Within HSE, barium metasilicate (P212121) (at 3 GPa) is found to have a calculated band gap of 6.5 eV.
Within HSE, CdZr3S (Cmcm) is found to have a calculated band gap of 0.0 eV.
ScGe2BiTe5 (P3m1) (-3% biaxial strain in the (0001) plane) was studied in evGW0@r2SCAN, where its calculated band gap equals 0.7 eV.
Within r2SCAN0, BeNa2GeO4 (I-4) is found to have a calculated band gap of 7.1 eV.
Within HSEsol, BeZnTe2 (Cm) is found to have a calculated band gap of 2.4 eV.
Within HSEsol, ordered Cd0.25Hg0.25Zn0.5S (Ama2) is found to have a calculated band gap of 1.8 eV.
C3H8ClNO4 (P21/c) (at 1 GPa) was studied in HSE06+D3, where its calculated band gap equals 8.3 eV.
C34H24O2 (C2/c) was studied in r2SCAN+D4, where its calculated band gap equals 1.2 eV.
Mn2Fe2Pt4Ni5 (Cm) was studied in GGA-PBEsol, where its calculated band gap equals 0.0 eV.
Within HSE, BeTl2SiTe4 (Fmm2) is found to have a calculated band gap of 0.6 eV.
TbPdC2 (Amm2) (on the lattice of TbNiC2) was studied in HSE, where its calculated band gap equals 0.0 eV.
Sr3C (Cmme) (at 1 GPa) was studied in GGA-PBEsol, where its calculated band gap equals 0.0 eV.
Within TASK, CB4Cl6O (R3m) is found to have a calculated band gap of 5.2 eV.
SiI3At (Pmn21) (at 6 GPa) was studied in mTASK, where its calculated band gap equals 2.4 eV.
Within rev-vdW-DF2, Hf2SnS4Se2 (P3m1) (+0.75% biaxial strain in the (0001) plane) is found to have a calculated band gap of 0.5 eV.
Within HSE, SrCdF4 (I41/a) (on the lattice of SrZnF4) is found to have a calculated band gap of 6.5 eV.